Calculated properties

| formula | space group | system | functional | remark | result |
|---|---|---|---|---|---|
| gas-phase EI fragmentation SiHCl3 + e⁻ → [SiCl3]⁺ + H + 2e⁻ | - | - | r2SCAN-D4//ωB97X-D3(BJ) | not checked against measurements | Eth (thermochemical, 0 K) 11.65 eV |
| clean Pt(111) | - | reaction Si(nPr)(OMe)3 → Si(nPr)(OMe)2* + OMe* (Si(nPr)(OMe)3 = trimethoxy(propyl)silane), lateral cell area: 1.07 nm² | RPBE//r2SCAN+rVV10 | r2SCAN+rVV10 missed its lab check on barriers; its electronic state is in doubt | transition-state energy relative to the adsorbed state 1.27 eV; energy of the transition state with respect to the separated reactants 2.16 eV |
| isolated neutral N–Mn diatomic system | - | lowest-energy electronic solution found, head-on encounter, energy as ECM | scalar-relativistic CCSD(T) | not checked against measurements | distance of closest approach at 1000 eV 0.353 angstrom; distance of closest approach at 3000 eV 0.2189 angstrom |
| MoSi2 | I4/mmm | free-standing 1.17 nm thick (001) film, 9 atomic layers, both faces Si-terminated and cut 1.29 Å above the next Mo layer, 300 K, current along [110] | DFT-r2SCAN | not checked against measurements | ballistic conductance per unit width 3.45 G₀/nm; G_ballistic/A 0.228 ×10¹⁵ S/m²; ballistic conductance per area normalized to the bulk value 2.03; conductivity relative to bulk at the same constant relaxation time 1.86 |
| Ir(CO)2 + SiH3 dissociation channel of the isolated Ir(SiH3)(CO)2 molecule | - | - | B2GP-PLYP-D3(BJ)//ωB97X-D3(BJ) | not checked against measurements; includes a large, rough spin-orbit shift | 0 K bond dissociation energy 3.02 eV |
| free-standing β-Ga2O3 (001) slab (C2/m phase) with 6 cation layers | - | indexing cell 12.2 × 3.0 × 5.8 Å, surface cell 2×1, H2O coverage per face: 1 per 37 Å² | one-shot HSE06 on r2SCAN+rVV10 orbitals and geometries | not checked against measurements | energy relative to the bulk β (C2/m) phase and free H2O at 0 K 115.8 meV per cation |
| ScF3(100), fivefold site | - | reaction Sc(acac)2* + F* + Hacac(g) → Sc(acac)3* + HF(g) at a top Sc atom (originally bonded to 5 F), lateral cell area of 1.62 nm² | r2SCAN+rVV10 | not checked against measurements; a state may be metastable; crowded by its periodic images; includes a rearrangement of the surface | energy of reaction for ligand uptake 1.57 eV |
| amorphous Al2O3 with 7.2 OH per nm² | - | O atom (bonded to C, and to Al of the surface) of intact adsorbed EtCOOH, coverage 0.90 per nm² | HSE06 ΔSCF on r2SCAN+rVV10 geometries | not checked against measurements; one small patch, and a learned potential made the glass; the surface is metastable, as it has a lower form | core-level O 1s binding-energy shift (relative to O bonded to C in gaseous EtCOOH) 0.07 eV |
| rutile GeO2 | P42/mnm, No. 136 | vacancy-As pair (V_O–As_Ge), ground-state configuration in each charge state | DD-r2SCAN | the pair may not be bound; its two charges lie on unlike sites or axes; not checked against measurements | (+/3+) CTL above the VBM 2.16 eV; d(ET − EV)/dp, +3/+1 level -4 meV/GPa; ∂(E_CBM − ε(+3/+1))/∂P 56 meV/GPa |
| hydroxylated m-HfO2(-111) with 2.3 terminal and 2.3 bridging OH groups per nm² | - | reaction O-H* + (O)2Hf(NEtMe)2* → (O)3Hf(NEtMe)* + HNEtMe (later ligand exchange; following O-H* + Hf(NEtMe)4 → O-Hf(NEtMe)3* + HNEtMe and then O-H* + O-Hf(NEtMe)3* → (O)2Hf(NEtMe)2* + HNEtMe; the grafted Hf is bonded to three O of the surface), 1.31 nm² slab cell | HSE06-D3(BJ)//r2SCAN+rVV10 | not checked against measurements | E_rxn to fully separated products 2.59 eV; ΔE_rxn (separated products, best site found) 1.74 eV; reaction energy, final state = products on the surface before desorption 0.76 eV; product desorption energy 1.84 eV |
| dissociative electron attachment to gas-phase Ga(NCO)2 producing Ga(NCO)⁻ and NCO | - | - | B2GP-PLYP-D3(BJ)//ωB97X-D3(BJ) | not checked against measurements | Eth (thermochemical, 0 K) 1.87 eV |
| gaseous SnMe(NMe2) | - | name: (dimethylamido)(methyl)tin | B2GP-PLYP-D3(BJ)//ωB97X-D3(BJ) | not checked against measurements | vertical ionization potential 7.97 eV; AIE 7.52 eV; electron affinity at the fixed neutral geometry 0.16 eV; electron affinity (adiabatic) 0.38 eV; negative-ion vertical detachment energy 0.63 eV |